| formula | system | theory | remark | result |
|---|---|---|---|---|
| SiHN(CH₃)₂ adsorbate on CoSi₂(111), Si-terminated | - | rev-vdW-DF2 | this method missed its lab check | formation energy w.r.t. CH₄(g) + NH₃(g) + SiH₄(g) + H₂(g) 0.26 eV |
| adsorbate-free AlN(10-10) | etch step *AlCl + HCl(g) → *AlCl-Cl + H (on 1 N) (HCl splitting its H-Cl bond; once the site has reacted with 1 HCl), in-plane cell area of 0.93 nm² | RPBE//r2SCAN+rVV10 | not checked against measurements; other bonds change too; the product isn't quite the equation's | product energy minus the sum of the isolated reactant energies -2.31 eV |
| indium gallium oxide (amorphous, 3 In per 1 Ga) | In atom (bonded to 5 O at 2.05 to 2.19 Å), no defects, quench #3 | LAK on r2SCAN geometries | such values missed their lab check, which had only other elements; a learned potential made the glass | ¹¹⁵In quadrupole coupling C_Q (eQV_zz/h) 265 MHz |
| cyclo[CH(SiCl)CHCHCHCH](ads) on TaSi₂(10-12), Si-terminated | - | rev-vdW-DF2 | - | length of the longest C-C bond within the adsorbed species 1.55 angstrom |
| gas-phase reaction e + CH₂FCl → CH₂Cl + F⁺ + 2e | - | CCSD(T)//ωB97X-D3(BJ) | - | 0 K thermochemical threshold energy 21.98 eV |
| gas-phase reaction e + SiH₃SiH → Si(SiH₃) + H⁺ + 2e | - | B2GP-PLYP-D3(BJ)//ωB97X-D3(BJ) | not checked against measurements | 0 K thermochemical threshold energy 16.68 eV |
| the gas-phase reaction Pd(hfac)2 + HF → PdF(hfac) + Hhfac | hfac: hexafluoroacetylacetonato | PBE0-D3(BJ) | - | modulus of the imaginary harmonic frequency of the transition structure 131 cm-1; interatomic distance between fluorine and hydrogen in the transition state, for the bond that breaks 0.958 angstrom; interatomic distance between palladium and oxygen in the transition state, for the bond that breaks 2.512 angstrom; dTS(O-H), forming bond 1.567 angstrom; dTS(Pd-F), forming bond 2.322 angstrom |
| the reaction MoO2I* → MoO2* + I* on Si-terminated Mo3Si(110) | - | rev-vdW-DF2 | this method puts whole depositions too far uphill | energy of reaction with all species adsorbed separately -0.02 eV |
| gaseous SiH(CF3) | name: hydrido(trifluoromethyl)silicon | r2SCAN-D4//ωB97X-D3(BJ) | this method's mean absolute error is over its lab check's limit | adiabatic electron affinity 2.01 eV |
| RuO4 adsorbed on amorphous InGaZnO4 with 6.9 OH per nm² | coverage 0.86 per nm², intact | rev-vdW-DF2//r2SCAN+rVV10 | not checked against measurements; one small patch, and a learned potential made the glass; the surface is metastable, as it has a lower form | adsorption energy, defined as E(adsorbate/surface) − E(surface) − E(free adsorbate) -0.64 eV |
| gallium zinc oxide (amorphous, 1 Ga per 5 Zn) | Zn atom (neighbours O at 1.93, 1.95, 1.96 and 2.02 Å; nearest metal Ga at 2.93 Å; 2.79 Å from the defect) at an O vacancy (charge +1; the missing O was bonded to 1 Ga and 2 Zn; nearest metals Ga at 1.8 Å, Zn at 2.0 Å, Zn at 2.7 Å, Zn at 2.8 Å and Zn at 2.8 Å) | r²SCAN | not checked against measurements; a learned potential made the glass; the isotropic part lacks core polarization; this form is never the stable one in HSE06 | isotropic ⁶⁷Zn hyperfine coupling constant -10.6 MHz; ⁶⁷Zn hyperfine principal value (smallest in magnitude) -9.8 MHz; ⁶⁷Zn hyperfine coupling Ayy (intermediate-magnitude principal value) -10.7 MHz; principal ⁶⁷Zn hyperfine coupling constant of largest magnitude -11.1 MHz |
| Al(CH₃)₃Br* + TiBr₃* ⟶ Al(CH₃)₂Br* + Ti(CH₃)Br₃* step at the Al-terminated γ-TiAl (110) slab | - | harmonic transition-state theory on r2SCAN+rVV10//rev-vdW-DF2 | the same calculation in rev-vdW-DF2 missed its lab check on barriers; the energy of spin polarization is rev-vdW-DF2's; the barrier may be too low, as DFT didn't follow the whole path; only an estimate, as no saddle converged; the slab's lower magnetic state isn't used | 200 °C forward rate constant per site at unit coverages, log10(k/s⁻¹) 10.9; 300 °C forward rate constant per site at unit coverages, log10(k/s⁻¹) 10.9; 400 °C forward rate constant per site at unit coverages, log10(k/s⁻¹) 11.0 |